We ran HSE on near-interface oxygen vacancy in a-ZrO2/a-Al2O3 (z = 2.0 Å into a-Al2O3 (z = 0 at interface 2), bonding neighbors: 3 Al, 1 Zr) (remark: one site in one model; a metastable level; includes a wider rearrangement of the stack; not converged with the cell's size; this method missed its lab check) and found that its (+1/0) charge transition level above the VBM of amorphous ZrO2 is 3.38 eV, its CTL (+1/0) depth below the a-ZrO2 CBM is 1.68 eV, its (+1/0) charge transition level above the VBM of amorphous Al2O3 is 3.05 eV and its CTL (+1/0) depth below the a-Al2O3 CBM is 2.38 eV.